Calculated properties

hexagonal Al2PtHf6 (P-62m), at 2 GPa by r2SCAN (remark: without LO-TO splitting) -> highest optical phonon frequency at Γ 326 cm^-1
Al3B2NAs4 (R3m) by MACE-MPA-0 (machine-learned potential) (remark: without LO-TO splitting) -> highest optical phonon frequency at Γ 634 cm^-1
trigonal AgAlS2 (silver aluminum disulfide) (P3m1), -1% biaxial strain in the (10-10) plane by PET-OMAD-S (machine-learned potential) (remark: without LO-TO splitting) -> highest optical phonon frequency at Γ 448 cm^-1
WC-type molybdenum mononitride (P-6m2) by PBEsol (remark: without LO-TO splitting) -> highest optical phonon frequency at Γ 512 cm^-1